First-principles data

With r2SCAN with HSE06 band edges, we obtain for V_In in B2 In1 O6 Sc1 (space group R-3) (remark: further charges may be stable) an unpaired-electron count n_unp at a net charge of +1 of 2, an unpaired-electron count n_unp at a net charge of -2 of 1 and an unpaired-electron count n_unp at a net charge of -3 of 0.00.
Calculations on N_O in Ca2 O3 Sr1 (space group P-3m1) (1b site (0, 0, 0.5)) with r2SCAN with HSE06 band edges yield an unpaired-electron count n_unp at a net charge of 0 of 1 and an unpaired-electron count n_unp at a net charge of -1 of 0.00.
With r2SCAN+rVV10 with HSE06 band edges, we obtain for Te_i in S2 Sr3 Te1 (space group Immm) an unpaired-electron count n_unp at a net charge of -2 of 0.00.
With r2SCAN with HSE06 band edges, we obtain for Ti on Mg's site in MgTi2O2(PO4)2 (space group P21/c) (remark: further charges may be stable) an unpaired-electron count n_unp at a net charge of 0 of 2.